Computed values

amorphous Fe₀.₆₉Ta₀.₁Si₀.₁₆P₀.₀₅
functional: r2SCAN
remark: a learned potential made the glass
isochoric specific heat capacity from harmonic phonons at 500 K: 0.390 kJ/(kg K)
isochoric specific heat capacity from harmonic phonons at 600 K: 0.395 kJ/(kg K)

amorphous Ge₀.₃₃Te₀.₃₉Se₀.₂₈
functional: r2SCAN+rVV10
remark: a learned potential made the glass
isochoric specific heat capacity from harmonic phonons at 100 K: 0.193 kJ/(kg K)
isochoric specific heat capacity from harmonic phonons at 150 K: 0.223 kJ/(kg K)
isochoric specific heat capacity from harmonic phonons at 200 K: 0.238 kJ/(kg K)
isochoric specific heat capacity from harmonic phonons at 250 K: 0.245 kJ/(kg K)
isochoric specific heat capacity from harmonic phonons at room temperature: 0.250 kJ/(kg K)
isochoric specific heat capacity from harmonic phonons at 400 K: 0.254 kJ/(kg K)

amorphous carbon-hydrogen (95 at.% C and 5 at.% H, 3.254 g/cm3)
functional: r2SCAN+rVV10
remark: a learned potential made the glass; the glass is under strong stress
isochoric specific heat capacity from harmonic phonons at 500 K: 1.20 kJ/(kg K)
isochoric specific heat capacity from harmonic phonons at 600 K: 1.40 kJ/(kg K)

amorphous Sb₀.₁₆Te₀.₈₄
functional: r2SCAN+rVV10
remark: a learned potential made the glass
isochoric specific heat capacity from harmonic phonons at 100 K: 0.170 kJ/(kg K)
isochoric specific heat capacity from harmonic phonons at 150 K: 0.184 kJ/(kg K)
isochoric specific heat capacity from harmonic phonons at 200 K: 0.189 kJ/(kg K)
isochoric specific heat capacity from harmonic phonons at 250 K: 0.192 kJ/(kg K)
isochoric specific heat capacity from harmonic phonons at room temperature: 0.193 kJ/(kg K)
isochoric specific heat capacity from harmonic phonons at 400 K: 0.195 kJ/(kg K)

amorphous Ta79Ga21 oxide
functional: r2SCAN+rVV10
remark: a learned potential made the glass
isochoric specific heat capacity from harmonic phonons at 100 K: 0.134 kJ/(kg K)
isochoric specific heat capacity from harmonic phonons at 150 K: 0.197 kJ/(kg K)
isochoric specific heat capacity from harmonic phonons at 200 K: 0.246 kJ/(kg K)
isochoric specific heat capacity from harmonic phonons at 250 K: 0.283 kJ/(kg K)
isochoric specific heat capacity from harmonic phonons at room temperature: 0.311 kJ/(kg K)
isochoric specific heat capacity from harmonic phonons at 400 K: 0.348 kJ/(kg K)

amorphous Si-N (14 at.% N, balance Si, 2.564 g/cm3)
functional: r2SCAN+rVV10
remark: a learned potential made the glass
isochoric specific heat capacity from harmonic phonons at 100 K: 0.271 kJ/(kg K)
isochoric specific heat capacity from harmonic phonons at 150 K: 0.434 kJ/(kg K)
isochoric specific heat capacity from harmonic phonons at 200 K: 0.561 kJ/(kg K)
isochoric specific heat capacity from harmonic phonons at 250 K: 0.652 kJ/(kg K)
isochoric specific heat capacity from harmonic phonons at room temperature: 0.718 kJ/(kg K)
isochoric specific heat capacity from harmonic phonons at 400 K: 0.802 kJ/(kg K)

amorphous aluminum silicon oxynitride (Si/(Al+Si) = 0.37, N/(N+O) = 0.5)
functional: r2SCAN+rVV10
remark: a learned potential made the glass
isochoric specific heat capacity from harmonic phonons at 100 K: 0.197 kJ/(kg K)
isochoric specific heat capacity from harmonic phonons at 150 K: 0.362 kJ/(kg K)
isochoric specific heat capacity from harmonic phonons at 200 K: 0.513 kJ/(kg K)
isochoric specific heat capacity from harmonic phonons at 250 K: 0.640 kJ/(kg K)
isochoric specific heat capacity from harmonic phonons at room temperature: 0.744 kJ/(kg K)
isochoric specific heat capacity from harmonic phonons at 400 K: 0.894 kJ/(kg K)

amorphous In56Ga24Zn20 oxide
functional: r2SCAN+rVV10
remark: a learned potential made the glass
isochoric specific heat capacity from harmonic phonons at 100 K: 0.185 kJ/(kg K)
isochoric specific heat capacity from harmonic phonons at 150 K: 0.266 kJ/(kg K)
isochoric specific heat capacity from harmonic phonons at 200 K: 0.327 kJ/(kg K)
isochoric specific heat capacity from harmonic phonons at 250 K: 0.371 kJ/(kg K)
isochoric specific heat capacity from harmonic phonons at room temperature: 0.404 kJ/(kg K)
isochoric specific heat capacity from harmonic phonons at 400 K: 0.444 kJ/(kg K)

amorphous Hf₀.₇₄Ta₀.₁₈Ge₀.₀₈O₂.₀₉
functional: r2SCAN+rVV10
remark: a learned potential made the glass
isochoric specific heat capacity from harmonic phonons at 100 K: 0.121 kJ/(kg K)
isochoric specific heat capacity from harmonic phonons at 150 K: 0.178 kJ/(kg K)
isochoric specific heat capacity from harmonic phonons at 200 K: 0.223 kJ/(kg K)
isochoric specific heat capacity from harmonic phonons at 250 K: 0.257 kJ/(kg K)
isochoric specific heat capacity from harmonic phonons at room temperature: 0.283 kJ/(kg K)
isochoric specific heat capacity from harmonic phonons at 400 K: 0.316 kJ/(kg K)

amorphous hafnium aluminum oxynitride (Al/(Hf+Al) = 0.29, N/(N+O) = 0.49)
functional: r2SCAN+rVV10
remark: a learned potential made the glass
isochoric specific heat capacity from harmonic phonons at 500 K: 0.346 kJ/(kg K)
isochoric specific heat capacity from harmonic phonons at 600 K: 0.360 kJ/(kg K)

amorphous W₀.₆Zr₀.₂₆Ta₀.₁₄
functional: r2SCAN
remark: a learned potential made the glass
isochoric specific heat capacity from harmonic phonons at 500 K: 0.154 kJ/(kg K)
isochoric specific heat capacity from harmonic phonons at 600 K: 0.155 kJ/(kg K)